Simulation summary

When a two-dimensional structure of boron nitride is calculated with GGA-PBE, the electron affinity χ is 1.16 eV.
When the Al$_3$As$_3$BiGa(11-20) surface [No. 160] (slab thickness = 4.1 Å) is calculated with HSE06, the electron affinity χ is 3.38 eV.
When the AlILiP(11-20) surface [No. 160] (slab thickness = 6.3 Å) is calculated with r²SCAN (remark: doubtful: the cells may differ in a second way, such as a distortion that only some of them made, so their differences needn't come from the stated change), the electron affinity χ is 3.31 eV.
We ran HSE06@PBE on the monoclinic aluminum orthoniobate(100) surface [No. 12] (slab thickness = 11.6 Å) and found that its electron affinity χ is 3.55 eV.
When the aluminium nitride(11-20) surface (slab thickness = 9.4 Å) is calculated with GGA-PBE, the electron affinity χ is 2.87 eV. In the lab, AlN (P63mc) shows an electron affinity of 1.9 eV.
When a two-dimensional structure of BiSbSeTe$_2$ [No. 11] (number of layers: 2) is calculated with rev-vdW-DF2, the electron affinity χ is 4.53 eV.
When the titanium(IV) oxide(010) surface [No. 62] (slab thickness = 7.5 Å) is calculated with GGA-PBEsol, the electron affinity χ is 4.57 eV. When TiO2 (rutile, P42/mnm) is measured, the electron affinity is 4 eV (single crystal, derived from Au barrier height, assuming effective mass 9 m0, Au Schottky barrier).
When a two-dimensional structure of ordered GaTe$_{0.5}$Se$_{0.5}$ [No. 186] (thickness 1 layer) is calculated with SCAN (remark: doubtful), the electron affinity χ is 4.03 eV.
When a sheet of GaS [R-3m] (3 layers) is calculated with PBEsol+D3, the electron affinity χ is 3.87 eV.
We ran rev-vdW-DF2 on a sheet of InGa5Te6 [Cm] (1 layer) and found that its electron affinity χ is 3.83 eV.
When the Al$_2$BInSb$_4$(11-20) surface [No. 160] (slab thickness = 4.2 Å) is calculated with r²SCAN, the electron affinity χ is 3.74 eV.
When a sheet of 2H-WTe2 [P63/mmc] (3 layers) is calculated with HSE06@PBE, the electron affinity χ is 3.36 eV.
When the CP$_4$Zr$_4$(100) surface [No. 139] (slab thickness = 4.6 Å) is calculated with HSE06+D3(BJ), the electron affinity χ is 3.42 eV.
We ran GGA-PBEsol on the (010) surface of ZnGeN2 [P21/c] (12.7 Å film) and found that its electron affinity χ is 4.34 eV.
We ran HSE06 on the zinc-blende hafnium(IV) carbide(110) surface [No. 216] (slab thickness = 10.7 Å) and found that its electron affinity χ is 2.77 eV.
We ran LDA on the CuPt-ordered In$_{0.5}$Ga$_{0.5}$Sb(11-20) surface (slab thickness = 8.9 Å) and found that its electron affinity χ is 4.15 eV.
When a two-dimensional structure of SSeSi is calculated with r²SCAN, the electron affinity χ is 3.09 eV.
When the SrTe$_2$(001) surface [No. 205] (slab thickness = 7.9 Å) is calculated with HSE06@PBE, the electron affinity χ is 3.27 eV.
We ran r²SCAN on a two-dimensional structure of 1T-hafnium(IV) sulfide (thickness 1 layer) and found that its electron affinity χ is 5.11 eV.
We ran HSE06@PBE on the diindium trioxide(100) surface [No. 12] (slab thickness = 17.4 Å) and found that its electron affinity χ is 5.33 eV. As measured, In2O3 (Ia-3) has an electron affinity of 4.5 eV.
We ran GGA-PBEsol on the ordered In$_{0.6}$Al$_{0.4}$As$_{0.8}$Sb$_{0.2}$(010) surface [No. 8] (slab thickness = 4.3 Å) and found that its electron affinity χ is 3.71 eV.
When the Hf$_2$MgO$_5$(001) surface [No. 63] (slab thickness = 5.2 Å) is calculated with LDA, the electron affinity χ is 2.26 eV.
We ran GGA-PBE on the CCsNS(100) surface [No. 62] (slab thickness = 4.1 Å) and found that its electron affinity χ is 1.58 eV.
We ran HSE06@PBE on the hafnium(IV) silicate(110) surface [No. 141] (slab thickness = 11.6 Å) and found that its electron affinity χ is 2.80 eV.